Calculated properties

Within r2SCANh, AgBi8Sc7(BO3)16 in P-1 is found to have a computed Eg (with SOC) of 1.60 eV and a D_calc of 5.54 g cm⁻³. Ge3Sb4O12 in I-43d was studied in HSE06, where its computed smallest direct gap equals 4.92 eV, its computed Eg (with SOC) equals 4.87 eV, its D_calc equals 4.95 g cm⁻³ and its energy relative to competing phases equals -7 meV per atom. Sr5Pb3F in I4/mcm was studied in r2SCAN, where its formation energy equals -1.31 eV/atom. Within r2SCAN, GdLu2H3O3 in I-4m2 is found to have a site magnetic moment (max.) of 6.84 μ_B, a μ_0M_s of 0.00 T and an E(lowest non-FM order) − E(FM) of -3 meV per magnetic atom. Within r2SCAN, Si39C41 in P1 is found to have a modulus of elasticity in shear of 204 GPa and an elastic modulus (E) of 472 GPa. A (100)-oriented surface of ZnGeSe3 in P2221 was studied in r2SCAN, where its surface energy per unit area equals 0.49 J/m^2. Within HSE06 with spin-orbit coupling, Mg3N6Te2 in R-3 is found to have an Eg,dir − Eg (HSE06+SOC) of 0.22 eV and a HSE06 energy gap without minus with spin-orbit interaction of 0.00 eV. Within r2SCAN, Mn2Rh4GaBi2 in Cmcm is found to have a formation energy of -0.29 eV/atom. RbCu9Sn4 in R-3m was studied in r2SCAN+rVV10, where its compression modulus equals 66 GPa. A (10-11)-oriented surface of Be3B2O3N2 in R3m was studied in r2SCAN (remark: may be polar), where its surface energy per unit area equals 2.07 J/m^2. A neutral titanium vacancy (V_Ti) in Ti9Ni7Ge8 in Pm was studied in r2SCAN, where its ΔM_tot per vacancy equals 1.98 μ_B. Within r2SCAN, ZnHfN2 in P3m1 is found to have a r2SCAN electronic dielectric constant of 7.46.